First-principles data

r2SCAN meta-GGA gives an Os dopant on a Ti site (Os_{Ti}) in hexagonal C2SiTi3 [P63/mmc, no. 194] (most stable of the symmetry-inequivalent sites) a Bader charge on Os of -0.08 e, a μ(Os) of 0 Bohr magnetons, a defect relaxation volume of -4.3 Å³, a minimum Os-C distance of 2.13 Å and a minimum Os-Si distance of 2.56 Å.